Calculated properties

## Co1 O6 Te2 Zn1 [P21/c]
GGA-PBEsol results
G_Hill: 51.41 GPa
VRH-averaged elastic modulus E: 133.7 GPa
highest phonon frequency at q = 0 for the cell used in the calculation: 645.5 cm-1
maximum atom-resolved spin moment: 2.479 μB
formation energy referenced to the Pnma phases of CoTeO3 and ZnTeO3: 2.389 meV per atom
ν (Hill average): 0.300

## half-Heusler TaCoSn [F-43m]
PET-OMat-S (machine-learned potential) results
G_Hill: 78.94 GPa
VRH-averaged elastic modulus E: 204.4 GPa
c11: 302.6 GPa
c12: 97.60 GPa
c44: 66.21 GPa
ν (Hill average): 0.295